Task: estimate the r2SCAN result for the (110) tetragonal CuCd₂GaTe₄ surface (space group I4̄2m, No. 121).
Answer: specific surface energy 0.30 J m-2

Task: estimate the r2SCAN+U result for monoclinic NiNb₂O₆ (space group C2/c, No. 15).
Answer: bulk modulus 44 GPa

Q: What does HSE06 give for verbeekite (PdSe₂)?
A: The total magnetic moment per atom is 0.00 Bohr magnetons per atom.

Q: What does r2SCAN give for monoclinic Ca₆Al₂O (space group C2/m, No. 12)?
A: The ΔHf is -0.81 eV atom⁻¹.

Q: What does r2SCAN give for K3Pt4Cd4 (space group I-43m)?
A: The shear modulus is 12 GPa and the tensile modulus is 33 GPa.

Q: What does G0W0 from r2SCAN give for Li2Ca2Ta3O10 (space group I4/mmm)?
A: The reduction in band dispersion at EF by G₀W₀ corrections to r²SCAN is -3 %, the r2SCAN+G0W0 occupied QP bandwidth is 1.14 eV and the G0W0 quasiparticle weight at the Fermi level (r2SCAN starting point) is 0.62.

Q: What does r2SCAN give for berlinite (AlPO₄)?
A: The total magnetic moment per atom is 0.00 Bohr magnetons per atom.

Task: estimate the HSE06 result for monoclinic Li₅PSe₄Cl₂ (space group Cm, No. 8).
Answer: calculated electronic band gap 3.07 eV

Q: What does an optimally tuned hybrid (PBE-based, with a spin-orbit correction) give for paralaurionite (Pb(OH)Cl)?
A: The calculated difference between the minimum direct gap and the fundamental gap with the optimally tuned hybrid functional is 0.01 eV.

Task: estimate the r2SCAN result for orthorhombic Zr₂Rh₃Pd₃ (space group Pmmm, No. 47).
Answer: ΔHf -0.76 eV atom⁻¹

Task: estimate the r2SCAN+rVV10 result for cubic Nb₆GaSn (space group Pm3̄, No. 200).
Answer: ωp (E ∥ a) 3.74 eV, ωp (E ∥ b) 3.74 eV, ωp (E ∥ c) 3.74 eV and intraband plasma frequency maximised over crystal directions 3.74 eV

Q: What does r2SCAN give for V6Si5 (space group Ibam)?
A: The minimum Grüneisen parameter of zone-center modes above 50 cm⁻¹ is -0.12, the Gruneisen parameter of the highest-frequency Gamma-point phonon is 1.41, the pressure coefficient dν/dP of the highest optical mode at Γ is 4.05 cm⁻¹ per GPa, the maximum zone-center phonon frequency without the nonanalytic correction is 515 cm-1, the dω/dP of the highest Raman-active mode is 4.05 cm⁻¹ per GPa and the bulk modulus under hydrostatic pressure is 179 GPa.

Task: estimate the r2SCAN result for Ti2CuSi2 (space group C2/m).
Answer: density 5.06 g/cc, formation energy with respect to competing phases 33 meV atom⁻¹, cohesive energy Ec 5.15 eV atom⁻¹ and electronic density of states at the Fermi level N(EF) 0.51 per eV per atom

Task: estimate the r2SCANh result for orthorhombic ZnAlAsS (space group Pmn2₁, No. 31).
Answer: static dielectric constant κ 9.4

Task: estimate the r2SCAN+rVV10 result for hexagonal Zr₆MnBi₂ (space group P6̄2m, No. 189).
Answer: median-to-maximum ratio of the plasma frequencies along the three principal axes 0.36, solar absorption efficiency of a flat surface 46 %, visible light transmission (VLT) at 10 nm film thickness 24 %, localized surface plasmon resonance quality factor −ε1/ε2 at 633 nm 0.00, power reflection coefficient at 633 nm 53 % and polarised reflectance contrast ΔR at 633 nm 3 points

Q: What does r2SCAN+rVV10 give for tetragonal ScMg₂Sn (space group P4/mmm, No. 123)?
A: The bandwidth of hyperbolic dispersion is 0.00 eV, the chroma in the L*a*b* color space is 2, the L* value is 77.2, the CIELAB a* is -1, the color coordinate b* is -2 and the minimum plasma energy over polarizations is 4.35 eV.